DFT (PBEsol) predicts that monoclinic LiHg₂TlSe₃S (Cm, #8) has an isotropic aggregate VS of 1.371 km s⁻¹ and a θD from the mean sound velocity of 153.3 K. hybrid DFT (HSE06) gives tetragonal MnPb₂ (I4/mcm, #140) (on the lattice of MnSn2) a magnetic moment of 1.34 μ_B/atom. MACE-MPA-0 (machine-learned potential) predicts that tetragonal IrPtAl₂ (P4/mmm, #123) has a frequency of the lowest Γ-point optical mode (negative values denote imaginary frequencies) of 56.79 1/cm. DFT (PBEsol) predicts that HfSn2GeO8 (Cmmm) has a heat of formation of -2.13 eV/atom.